Simulation summary

| Compound | Symmetry | Theory | Result | measured |
|---|---|---|---|---|
| half-Heusler TiPtGe | F-43m, No. 216 | vdW-DF3-opt2 | shear modulus (Hill average) 59.85 GPa; Young's modulus (Hill average) 159.6 GPa; elastic constant C11 210.7 GPa; elastic constant C12 134.3 GPa; elastic constant C44 80.90 GPa; Poisson's ratio (Hill average) 0.334 | - |
| barium yttrium oxide | Fd-3m, No. 227 | SevenNet-0 (machine-learned potential) | shear modulus (Hill average) 29.38 GPa; Young's modulus (Hill average) 80.28 GPa; elastic constant C11 119.7 GPa; elastic constant C12 90.13 GPa; elastic constant C44 46.45 GPa; Poisson's ratio (Hill average) 0.366 | BaY2O4 (orthorhombic, Pnma): Young's modulus = 108 GPa |
| LaRhAl2 | Cmcm, No. 63 | MACE-MPA-0 (machine-learned potential) | shear modulus (Hill average) 34.45 GPa; Young's modulus (Hill average) 88.91 GPa; Poisson's ratio (Hill average) 0.291; longitudinal speed of sound in a polycrystal 4.439 km/s; transverse speed of sound in a polycrystal 2.412 km/s; elastic Debye temperature 291.6 K | - |
| Zr5ScSn2 | I4/mmm, No. 139 | PET-MAD-S 1.6 (machine-learned potential) | shear modulus (Hill average) 38.34 GPa; Young's modulus (Hill average) 100.1 GPa; highest zone-centre vibration of the computed cell 225.6 cm⁻¹; energy of mixing from Sc3Sn and Zr3Sn in the Pm-3m structure 8.919 meV/atom; Poisson's ratio (Hill average) 0.306; longitudinal speed of sound in a polycrystal 4.444 km/s | - |
| Ta2MnRu | P4/mmm, No. 123 | MACE-MPA-0 (machine-learned potential) | shear modulus (Hill average) 93.54 GPa; Young's modulus (Hill average) 248.5 GPa; elastic constant C11 379.9 GPa; elastic constant C12 171.8 GPa; elastic constant C13 182.6 GPa; elastic constant C33 338.1 GPa | - |
| CaPd12Sn3 | P4/mmm, No. 123 | MACE-MPA-0 (machine-learned potential) | shear modulus (Hill average) 49.85 GPa; Young's modulus (Hill average) 132.7 GPa; elastic constant C11 178.7 GPa; elastic constant C12 106.3 GPa; elastic constant C13 107.3 GPa; elastic constant C33 175.2 GPa | - |
| GaScInN3 | Cc | PET-OMat-S (machine-learned potential) | shear modulus (Hill average) 56.83 GPa; Young's modulus (Hill average) 149.6 GPa; highest zone-centre vibration of the computed cell 601.4 cm⁻¹; energy of mixing from GaIn2N3 and GaSc2N3 in the Imm2 structure 3.781 meV/atom; Poisson's ratio (Hill average) 0.317; longitudinal speed of sound in a polycrystal 6.306 km/s | - |
| Sb6S3Se2Te4 | Cm, No. 8 | PET-OMAD-S+D3(BJ) (machine-learned potential) | shear modulus (Hill average) 19.18 GPa; Young's modulus (Hill average) 50.25 GPa; Poisson's ratio (Hill average) 0.310 | - |
| BaMn3As3 | P63/m, No. 176 | MACE-MPA-0 (machine-learned potential) | shear modulus (Hill average) 28.65 GPa; Young's modulus (Hill average) 72.97 GPa; elastic constant C11 79.42 GPa; elastic constant C12 39.79 GPa; elastic constant C13 29.50 GPa; elastic constant C33 133.5 GPa | - |
| AgCu3 | Imma, No. 74 | PET-OMat-S (machine-learned potential) | shear modulus (Hill average) 35.38 GPa; Young's modulus (Hill average) 96.87 GPa; Poisson's ratio (Hill average) 0.369; longitudinal speed of sound in a polycrystal 4.280 km/s; transverse speed of sound in a polycrystal 1.950 km/s; elastic Debye temperature 276.1 K | - |
| KHBr2 | I4/mcm, No. 140 | PET-MAD-S 1.6 (machine-learned potential) | shear modulus (Hill average) 7.96 GPa; Young's modulus (Hill average) 20.00 GPa; elastic constant C11 28.82 GPa; elastic constant C12 13.00 GPa; elastic constant C13 7.18 GPa; elastic constant C33 16.96 GPa | - |
| CaTiPbO5 | P-1, No. 2 | MACE-MPA-0+D3(BJ) (machine-learned potential) | shear modulus (Hill average) 55.21 GPa; Young's modulus (Hill average) 146.2 GPa; highest zone-centre vibration of the computed cell 692.6 cm⁻¹; Poisson's ratio (Hill average) 0.325; longitudinal speed of sound in a polycrystal 5.928 km/s; transverse speed of sound in a polycrystal 3.021 km/s | - |
| CaP4 | P21/c | PBEsol | shear modulus (Hill average) 22.19 GPa; Young's modulus (Hill average) 58.15 GPa; Poisson's ratio (Hill average) 0.310; longitudinal speed of sound in a polycrystal 5.784 km/s; transverse speed of sound in a polycrystal 3.033 km/s | - |
| Bi2Te2S | C2/m, No. 12 | PET-OMAD-S+D3(BJ) (machine-learned potential) | shear modulus (Hill average) 23.57 GPa; Young's modulus (Hill average) 60.32 GPa; Poisson's ratio (Hill average) 0.280 | - |
| Cs2ScAgF6 | Fm-3m, No. 225 | PBEsol | shear modulus (Hill average) 13.69 GPa; Young's modulus (Hill average) 37.57 GPa; Poisson's ratio (Hill average) 0.372; longitudinal speed of sound in a polycrystal 3.669 km/s; transverse speed of sound in a polycrystal 1.657 km/s; elastic Debye temperature 213.3 K | - |
| La6Hf2Sc | Immm, No. 71 | PET-OMat-S (machine-learned potential) | shear modulus (Hill average) 14.76 GPa; Young's modulus (Hill average) 38.46 GPa; highest zone-centre vibration of the computed cell 145.0 cm⁻¹; energy of mixing from La2Sc and La2Hf in the Immm structure -2.655 meV/atom; Poisson's ratio (Hill average) 0.303; longitudinal speed of sound in a polycrystal 2.690 km/s | - |
| Sc4Ni8Pt8ZnAu3 | Fmm2, No. 42 | PET-OMat-S (machine-learned potential) | shear modulus (Hill average) 66.23 GPa; Young's modulus (Hill average) 175.3 GPa; highest zone-centre vibration of the computed cell 327.0 cm⁻¹; energy of mixing from ScNi2Pt2Au and ScNi2Pt2Zn in the Imm2 structure -7.299 meV/atom; Poisson's ratio (Hill average) 0.324; longitudinal speed of sound in a polycrystal 4.410 km/s | - |
| Ru3Ir3Co | R3m, No. 160 | PET-OMat-S (machine-learned potential) | shear modulus (Hill average) 183.9 GPa; Young's modulus (Hill average) 454.1 GPa; elastic constant C11 576.9 GPa; elastic constant C12 167.4 GPa; elastic constant C13 125.8 GPa; elastic constant C33 577.3 GPa | - |
| Fe5Ag2Pt2Ni | Pmm2 | EAM (force field) | shear modulus (Hill average) 45.36 GPa; Young's modulus (Hill average) 123.4 GPa; highest zone-centre vibration of the computed cell 245.3 cm⁻¹; Poisson's ratio (Hill average) 0.360; longitudinal speed of sound in a polycrystal 4.180 km/s; transverse speed of sound in a polycrystal 1.953 km/s | - |
| Zn3In2Se6 | R3 | PET-OMat-S+D3(BJ) (machine-learned potential) | shear modulus (Hill average) 21.53 GPa; Young's modulus (Hill average) 55.23 GPa; elastic constant C11 75.87 GPa; elastic constant C12 33.38 GPa; elastic constant C13 19.14 GPa; elastic constant C33 86.19 GPa | - |
| Cd4ZnS4Te | R3m, No. 160 | PET-OMAD-S+D3(BJ) (machine-learned potential) | shear modulus (Hill average) 16.13 GPa; Young's modulus (Hill average) 44.47 GPa; elastic constant C11 83.31 GPa; elastic constant C12 48.16 GPa; elastic constant C13 45.44 GPa; elastic constant C33 106.6 GPa | - |
| WRuNi2 | I-4m2, No. 119 | PET-OMat-S (machine-learned potential) | shear modulus (Hill average) 100.7 GPa; Young's modulus (Hill average) 266.1 GPa; elastic constant C11 315.4 GPa; elastic constant C12 200.3 GPa; elastic constant C13 206.8 GPa; elastic constant C33 375.1 GPa | - |
| MgPb2S3 | Immm, No. 71 | PBEsol | shear modulus (Hill average) 30.53 GPa; Young's modulus (Hill average) 78.87 GPa; Poisson's ratio (Hill average) 0.292; longitudinal speed of sound in a polycrystal 4.025 km/s; transverse speed of sound in a polycrystal 2.182 km/s | - |
| Cu2ZnSnSeTe3 | Cm, No. 8 | PET-OMAD-S (machine-learned potential) | shear modulus (Hill average) 20.34 GPa; Young's modulus (Hill average) 54.17 GPa; Poisson's ratio (Hill average) 0.331; longitudinal speed of sound in a polycrystal 3.660 km/s; transverse speed of sound in a polycrystal 1.838 km/s; elastic Debye temperature 205.5 K | - |